Calculations on orthorhombic Ti3Al5 [Cmmm, No. 65] with SevenNet-0 (machine-learned potential) yield an E_form of -0.5 eV per atom.

With optB86b-vdW, we obtain for hexagonal KAuI2 [P63/mmc, No. 194] an E_form of -0.9 eV per atom.

Calculations on rhombohedral Cd3Mg2SeTe4 [R3m, No. 160] with DFT (LDA) yield an E_form of -0.5 eV per atom.

Calculations on TiRuNi2 [P4/mmm] with DFT-HSE06 yield an E_form of -0.3 eV per atom.

Calculations on cubic Sc2HgIn [Fm-3m, No. 225] with DFT-r2SCAN yield an E_form of -0.5 eV per atom.

Calculations on Ge2PtS6 [C2/m] with r2SCAN+rVV10 yield an E_form of -0.5 eV per atom.

Calculations on hexagonal Ti2InO [P63/mmc, No. 194] with RPA@r2SCAN yield an E_form of -1.4 eV per atom.

With DFT-r2SCAN, we obtain for monoclinic Ag2CdSiS3Te [Cm, No. 8] an E_form of -0.5 eV per atom.

With MACE-MPA-0 (machine-learned potential), we obtain for tetragonal NaInO2 [I-42d, No. 122] (remark: doubtful: it relaxed to a cell whose proportions differ from the given one's by over 8%) an E_form of -1.7 eV per atom.

With DFT-r2SCAN, we obtain for orthorhombic HfTi2Fe3Al6 [Imm2, No. 44] an E_form of -0.3 eV per atom.

With DFT-r2SCAN, we obtain for hexagonal Zr5Zn [P-62m, No. 189] an E_form of 0.0 eV per atom.

With r2SCAN+rVV10, we obtain for Tl2In3Cl2Br3 [Cm] an E_form of -1.0 eV per atom.

With MACE-MPA-0 (machine-learned potential), we obtain for tetragonal LiBaScSb2 [I-4m2, No. 119] an E_form of -0.9 eV per atom.

Calculations on tetragonal Ni2Ag2SnSb [P4mm, No. 99] with DFT-PBEsol yield an E_form of 0.0 eV per atom.

Calculations on trigonal BaScPd2Ga2 [P-3m1, No. 164] with PET-MAD-S 1.6 (machine-learned potential) yield an E_form of -0.8 eV per atom.

Calculations on Sr4Ir2Pt2C3N [Fmmm] with DFT-r2SCAN yield an E_form of -0.5 eV per atom.

With TM, we obtain for cubic Ba2P [Fm-3m, No. 225] an E_form of -0.9 eV per atom.

Calculations on rhombohedral Hf3ZrMo6Cr2 [R3m, No. 160] with DFT-PBEsol yield an E_form of -0.1 eV per atom.

Calculations on triclinic SnZrI5Cl [P1, No. 1] with DFT-r2SCAN yield an E_form of -1.1 eV per atom.

With DFT-HSE06, we obtain for hexagonal TiPdSi [P63mc, No. 186] an E_form of -0.8 eV per atom.

With DFT-HSE06, we obtain for monoclinic Fe2Bi2O7 [C2/m, No. 12] (remark: doubtful) an E_form of -1.0 eV per atom.

Calculations on tetragonal Sr3Sc2Li2O5Se2 [I4/mmm, No. 139] with vdW-DF-C09 (remark: doubtful: it includes the strain energy of another functional's geometry) yield an E_form of -2.9 eV per atom.

Calculations on tetragonal CaRu2SiP [I4mm, No. 107] with mBEEF yield an E_form of -0.8 eV per atom.

Calculations on BaLaZr2O5 [P4/mmm] with DFT-r2SCAN yield an E_form of -3.3 eV per atom.

Calculations on hexagonal AgTi4SnC2 [P-6m2, No. 187] with DFT-r2SCAN yield an E_form of -0.7 eV per atom.

Calculations on monoclinic In2Sb2Te3Se3 [Pm, No. 6] with BEEF-vdW yield an E_form of -0.3 eV per atom.

Calculations on cubic CuCoP [F-43m, No. 216] with MACE-MPA-0 (machine-learned potential) yield an E_form of -0.3 eV per atom.

Calculations on orthorhombic TiCoCu [Cmcm, No. 63] with DFT-PBEsol yield an E_form of -0.3 eV per atom.

With MACE-MPA-0 (machine-learned potential), we obtain for hexagonal LaPd2Ga [P63/mmc, No. 194] an E_form of -0.9 eV per atom.

Calculations on tetragonal BaMgZn [P4/nmm, No. 129] with DFT-r2SCAN yield an E_form of -0.1 eV per atom.

Calculations on ZnNbF6 [P312] with DFT (LDA) (remark: doubtful: a missing or small moment may come from starting with too little spin, or none) yield an E_form of -2.9 eV per atom.

With vdW-DF3-opt1, we obtain for tetragonal Ti2Ru3AgAl2 [I-4m2, No. 119] an E_form of -0.6 eV per atom.